crystal	space group	system	theory	remark	O 1s core-level shift relative to the same site in the perfect crystal [eV]	O 1s BE shift referenced to the mean over O sites in the pristine host [eV]
InGaZnO4	P2/m	(Vac_O + N_O) complex, Ga and Zn ordered in rows, charge -1, on the O site with 2 Ga at 1.88 to 2.15 Å and 2 Zn at 1.97 Å and the O site with 2 Ga at 1.90 Å and 2 Zn at 1.99 to 2.34 Å, atom: O with 2 Ga at 1.85 to 2.29 Å and 2 Zn at 1.93 to 2.03 Å, 2.8 Å from the defect	PBEsol ΔSCF on r2SCAN geometries	such values missed their lab check	-0.82	-0.72